Calculated properties

formula	symmetry	system	theory	result
Er3SmS6	P2_1/m	600 K	r2SCAN	phonon frequency below which 50% of the heat is carried 43 cm⁻¹; phonon frequency below which 90% of the heat is carried 101 cm⁻¹
CdCe2O2Se2	P4_2/nmc	300 K	r2SCAN	100 × F_cubic/F_harmonic at classical thermal displacements 19; four-phonon scattering as a percentage of all scattering of heat-carrying phonons 8; coherence contribution to lattice thermal conductivity in percent 4
GaBiO3	Pmc2_1	-	r2SCAN	maximum TSM electromechanical coupling k² 28.6 %; maximum effective transverse piezoelectric coefficient e_31,f 3.64 C/m²
Zn2TeO5	C2/c	-	r2SCAN	rms displacement of O along the a axis at 298 K 0.090 Å; root mean square displacement (RMSD) of O along the crystallographic b axis at 298 K 0.082 Å; rms thermal displacement of O atoms parallel to c at 298 K 0.088 Å
Cs7Au5O2	Immm	electrons	HSE06 + SOC	maximum PF/τ at 300 K 7.6 ×10¹⁰ W/(m K² s); maximum PF/τ at 600 K 20 ×10¹⁰ W/(m K² s); maximum PF/τ at 900 K 31 ×10¹⁰ W/(m K² s)
zircon erbium orthovanadate	-	-	r2SCAN	average on-site harmonic force constant for erbium 216 N/m; average on-site harmonic force constant for vanadium 825 N/m; average on-site harmonic force constant for oxygen 252 N/m
Hg2BeTe3	Cmc21	holes	HSE06 + SOC	highest power factor normalised by the relaxation time at 300 K with a Seebeck coefficient of magnitude no less than 100 microvolts per K 3.2 ×10¹⁰ W/(m K² s)
InS	R-3m	at 300 K	r2SCAN+rVV10	a-axis κ_ph within one 100 nm crystallite 8.2 W/(m K); b-axis κ_ph within one 100 nm crystallite 8.2 W/(m K); lattice contribution to the thermal conductivity along c within one grain of size 100 nm 0.97 W/(m K)